Task: estimate the RPBE ΔSCF on r2SCAN+rVV10 geometries result for a surface Ir atom (bonded to 9 Ir, and to 2 C of the adsorbate; 1.1 Å below the adsorbate-free surface's top heavy atom; one of 2 alike) beside the adsorbed product of the step RuCp2 → Ru(C5H5)* + C5H5* on Ir(111), with a quarter layer of O in fcc hollows (2×2) (coverage 0.98 per nm²) (remark: its lab check passed, but had no case like this; the product may have lower forms).
Answer: Ir 4f7/2 core-electron binding energy (CEBE) from EF on a scale anchored to one measured line 60.58 eV and Ir 4f7/2 BE shift from the substrate signal -0.22 eV

Q: What does HSE06-D3(BJ)//r2SCAN+rVV10 give for the ligand transfer F* + Hhfac → hfac* + HF, which hands hfac to the added Hf atom (originally bonded to 6 F) on HfF4(100) with a single extra HfF4 formula unit (1.52 nm² supercell) (remark: not checked against measurements; the product has a lower form)?
A: The net reaction energy including product desorption, relative to the separated reactants is -0.11 eV and the energy to desorb the gaseous product is 0.38 eV.